First-principles data

YMnGeO5 [P-1], Sb substituting for Ge, 1 in 4
functional: DFT-PBEsol
remark: doubtful: two programs disagree under PBEsol
substitutional energy: 2.6 eV

AlPt3 [Pm-3m, no. 221]
functional: mBEEF
DOS within ~0.4 eV of E_F: 0.555 states/eV per atom

HfGeN2O [Cm], Si substituting for N (next to 2 Ge and 1 Hf), 1 in 14
functional: DFT-HSE06
cell parameter a: 3.301 Å
cell parameter along the b axis: 5.396 Å
unit-cell parameter c: 5.999 Å
average distance from the dopant site to its 3 nearest neighbors: 2.465 Å
relative change in volume per atom: 3.153 %

Gd2AgZn [P4/mmm], (110) surface, 10.1 Å film
functional: DFT-HSE06
DOS within ~0.2 eV of E_F: 0.690 states/eV per atom
degree of spin polarisation around E_F: 24.86 %
largest single-site spin moment (m_max): 7.380 μB

ZrIrCu [Cmcm], (100) surface, 8.4 Å film
functional: DFT-r2SCAN
E_vac − E_F: 4.4 eV

Ni2Pt2Ag5 [Immm]
functional: SevenNet-l3i5 (machine-learned potential)
Hill-averaged shear modulus G_H: 30.46 GPa
Young's modulus (Voigt–Reuss–Hill average): 84.39 GPa
highest zone-center phonon frequency of the computed cell: 179.3 cm^-1
mixing enthalpy with respect to I4/mmm Ni4Ag5 and I4/mmm Pt4Ag5: -37.12 meV per atom
ν_VRH: 0.385
aggregate compressional wave velocity V_P: 3.680 km s⁻¹

Hf2NbPd9 [P4/mmm, no. 123], neutral Nb-on-Pd antisite defect (site 2 of 4), supercell size: 24 atoms, reference: pure elements
functional: DFT-PBEsol
E_f: 1.9 eV

NbMoRuC [P-6m2], (11-20) surface, 4.5 Å film
functional: DFT-HSE06
DOS within ~0.2 eV of E_F: 0.550 states/eV per atom

N2ScY(001) surface [I4_1/amd, no. 141], 9.3 Å thick layer
functional: rev-vdW-DF2
remark: doubtful: it includes the strain energy of another functional's geometry
γ_surf: 1.3 J/m2

GeHfO8Sn2 [Cmmm, no. 65]
functional: DFT-PBEsol
bulk modulus B_0: 205 GPa

Sc4PtAu3 [Pmmm], neutral Sc vacancy (next to 4 Au and 4 Pt), 32-atom cell
functional: DFT-PBEsol
DOS within ~0.4 eV of E_F: 0.705 states/eV per atom

AlB2-type MgB2 [P6/mmm], (10-11) surface, 12.7 Å film
functional: r²SCAN+rVV10
E_vac − E_F: 3.6 eV

CdF6MgRb2 [Fm-3m, no. 225], Hg substitutional on Cd, substitution level 1/4
functional: DFT (LDA)
calculated widest DOS gap near the Fermi level E_F: 3.614 eV
calculated E_LUMO − E_HOMO: 3.614 eV

Pt9Ti2Zn [P4/mmm, no. 123], neutral vacant Ti site, calculated in a cell of 24 atoms
functional: r²SCAN+D3(BJ)-ATM
DOS within ~0.4 eV of E_F: 0.675 states/eV per atom

As3Rb2 [Fmmm, no. 69], neutral vacant As site (site 2 of 2), calculated in a cell of 30 atoms
functional: WC
total spin moment m_s of the cell: 0.993 μB
largest single-site spin moment (m_max): 0.261 μB

Al2Ni3Zn(110) surface [P4/mmm, no. 123], 8.1 Å thick layer
functional: DFT (LDA)
DOS within ~0.2 eV of E_F: 0.470 states/eV per atom

CoNi4Pd [Cm, no. 8], Fe substitutional on Ni (site 1 of 4), substitution level 1/24
functional: DFT-PBEsol
DOS within ~0.4 eV of E_F: 1.266 states/eV per atom
degree of spin polarisation around E_F: -66.98 %
total spin moment m_s of the cell: 30.79 μB
largest single-site spin moment (m_max): 2.862 μB

CaClO [C2/m, no. 12], sheet, thickness of 3 layers
functional: r²SCAN+D3(BJ)-ATM
cleavage energy: 0.2 J/m2

CaLa3Te4 [P63/mmc], neutral La-on-Ca antisite, 64-atom cell
functional: DFT-PBEsol
DOS within ~0.4 eV of E_F: 0.620 states/eV per atom

beta-dichromium nitride [P-31m, no. 162], Al substitutional on Cr, substitution level 1/18
functional: DFT (LDA)
remark: doubtful: it includes the strain energy of another functional's geometry
substitutional energy: 0.1 eV

BiF5Sr [C2/c, no. 15]
functional: DFT-r2SCAN
electron band mass: 1.36 m_0

AuSc, (110) film, ≈14 Å thick, Sc → Ti substitution at the outermost Sc sites
functional: DFT-PBEsol
DOS within ~0.2 eV of E_F: 1.163 states/eV per atom
degree of spin polarisation around E_F: 42.18 %
largest single-site spin moment (m_max): 1.315 μB

C3N2H4I [C2/m], sheet, 1 layer
functional: HSEsol
electron affinity: 2.5 eV

Bi2Ca2O7 [Imma, no. 74], Mo substitutional on Bi (site 2 of 2), substitution level 1/8
functional: DFT-HSE06
substitutional energy: -4.4 eV